First-principles data

Fe₃Co₅ (Amm2, orthorhombic) by r2SCAN meta-GGA → avg. Bader vol. (Fe) 11.0 Å3, avg. Bader vol. (Co) 11.4 Å3